[r2SCAN+rVV10] normal-density amorphous SiO2 generated by bond switching, reaction Si-O + H2O → Si-OH + H-O of one molecule with one Si-O bond, in the reactant complex for cleavage of one typical Si–O bond (length 1.62 Å, Si–O–Si angle 157°, Si center bound to 4 O, departing O to 2 Si) (remark: the glass is a bond-switching model): distance of the departing oxygen atom from the attacked silicon atom = 1.62 Å, d(Si–O) between the attacked atom and the O from the molecule = 3.44 Å, distance d(O–H) between the molecule's O and the H being transferred = 0.97 Å, internuclear distance r from the migrating H to the leaving-group O = 4.19 Å
[r2SCAN+rVV10] carbon-doped oxide (SiCOH) with two CH3 for every three Si (amorphous Si27C18O45H54 model), reaction Si-O + H2 → Si-H + H-O of one molecule with one Si-O bond, with the unreacted molecule next to a single site chosen for low TS energy (bond length 1.64 Å, attacked Si bound to 3 O and 1 C, leaving O bound to 2 Si at 127° to the bond) (remark: the glass is a bond-switching model): distance of the departing oxygen atom from the attacked silicon atom = 1.64 Å, Si···H separation of the attacked centre and the guest molecule's attacking atom = 3.32 Å, attacking hydrogen–transferred hydrogen separation = 0.74 Å, internuclear distance r from the migrating H to the leaving-group O = 2.52 Å